Formula, Space group, Case, Method, Remark, Result
SrAg2GaGe, Imm2, -, PBEsol, -, longitudinal speed of sound in a polycrystal 3.748 km/s; transverse speed of sound in a polycrystal 1.831 km/s; elastic Debye temperature 221.4 K
HfNbSnS₆, R3, -, vdW-DF3-opt1, -, volume 21.8 Å³/atom
MgCo₂Al₃, P4/mmm, with the lattice vectors of MgRu₂Al₃, HSEsol, -, calculated band gap 0.00 eV
GdPd2In, Fm-3m, +1% biaxial strain in the (001) plane, PBEsol, -, net moment 1.79 μB/atom
TaTiRu₄Rh₂, P4/mmm, -, LDA, -, energy of formation -0.33 eV/atom
MgSc₂O₄, Fd3̄m, -, r²SCAN, -, calculated band gap 4.46 eV
SrRhZn, P4/nmm, -, PBEsol, without LO-TO splitting, top optical phonon 192 cm-1
TiTeSe₂S₂, P1̄, biaxially strained by +1.2% in the (100) plane, optPBE-vdW, -, calculated smallest direct gap 0.231 eV